Computed values

1. Cs$_{2}$LiAsO$_{4}$ (space group No. 82): DFT (r2SCAN) formation energy from the elements -1.9 eV per atom
2. GeAs (space group No. 160): r²SCAN+D4 formation energy from the elements 0.1 eV per atom
3. NaCdBi (space group No. 62): DFT (r2SCAN) formation energy from the elements -0.3 eV per atom
4. BeP2O4F4 (space group I-42d): r²SCAN+rVV10 formation energy from the elements -2.7 eV per atom
5. NaCoCrF$_{6}$ (space group No. 146): DFT (PBE) formation energy from the elements -2.4 eV per atom
6. YMg$_{2}$NiAl$_{2}$ (space group No. 63): DFT (PBE) formation energy from the elements -0.4 eV per atom
7. TiBeB (space group No. 187): DFT (r2SCAN) formation energy from the elements -0.6 eV per atom
8. Li$_{2}$NbCoAs$_{2}$ (space group No. 115): DFT (r2SCAN) formation energy from the elements -0.6 eV per atom
9. HoAu$_{3}$ (space group No. 221): DFT (PBE) formation energy from the elements -0.6 eV per atom
10. SrMgMn$_{3}$Te$_{5}$ (space group No. 20): DFT (r2SCAN) formation energy from the elements -0.9 eV per atom
11. Ta$_{2}$Os$_{4}$BeSi (space group No. 123): DFT (r2SCAN) formation energy from the elements -0.4 eV per atom
12. SBr2 (space group Pnn2): r²SCAN+D4 formation energy from the elements 0.1 eV per atom
13. NaMnCl3 (space group P-6c2): r²SCAN+U formation energy from the elements -1.8 eV per atom [observed: NaMnCl3 (R-3): formation enthalpy -214.5 kcal/mol (298 K, solution calorimetry)]
14. berlinite (AlPO$_{4}$): DFT (r2SCAN) formation energy from the elements -2.9 eV per atom [observed: formation enthalpy -1692 kJ/mol, or -2.9227 eV/atom (berlinite, 298 K)]
15. LaTmO$_{3}$ (space group No. 62): DFT (PBE) formation energy from the elements -3.5 eV per atom
16. Eu$_{2}$NiCuAs$_{2}$ (space group No. 44): DFT (r2SCAN) formation energy from the elements -1.0 eV per atom
17. AgBiP$_{2}$Se$_{6}$ (space group No. 148): r²SCAN+rVV10 formation energy from the elements -0.2 eV per atom
18. RbBeSbF$_{6}$ (space group No. 4): DFT (r2SCAN) formation energy from the elements -3.0 eV per atom
19. SiB$_{2}$O$_{5}$ (space group No. 82): DFT (PBE) formation energy from the elements -2.5 eV per atom
20. hexagonal YbCu$_{5}$ (space group No. 191): DFT (r2SCAN) formation energy from the elements -0.2 eV per atom
21. SnGe$_{2}$S$_{6}$ (space group No. 43): DFT (PBE) formation energy from the elements -0.3 eV per atom
22. Cs$_{3}$Bi$_{2}$ (space group No. 186): DFT (PBEsol) formation energy from the elements -0.4 eV per atom
23. wurtzite CdSe: DFT (PBE) formation energy from the elements -0.6 eV per atom [observed: formation enthalpy -32.6 kcal/mol (300 K)]
24. Tl$_{2}$ZnTe$_{2}$ (space group No. 122): r²SCAN+rVV10 formation energy from the elements -0.3 eV per atom